With RPBE//rev-vdW-DF2, we obtain for surface-bound N(CH₃)₂ on the mixed Hf/N-terminated (100) plane of HfN (A = 1.03 nm²) (remark: not checked against measurements; the program warned about an electronic state) a coverage-dependent average formation energy per adsorbate, θ = 1.0 nm⁻², relative to CH₄, NH₃ and H₂ in the gas phase of 1.51 eV, a coverage-dependent average formation energy per adsorbate, θ = 1.9 nm⁻², relative to CH₄, NH₃ and H₂ in the gas phase of 1.54 eV, a coverage-dependent average formation energy per adsorbate, θ = 2.9 nm⁻², relative to CH₄, NH₃ and H₂ in the gas phase of 1.54 eV, a coverage-dependent average formation energy per adsorbate, θ = 3.9 nm⁻², relative to CH₄, NH₃ and H₂ in the gas phase of 1.64 eV, a coverage-dependent average formation energy per adsorbate, θ = 4.9 nm⁻², relative to CH₄, NH₃ and H₂ in the gas phase of 1.79 eV and a coverage-dependent average formation energy per adsorbate, θ = 5.8 nm⁻², relative to CH₄, NH₃ and H₂ in the gas phase of 2.33 eV.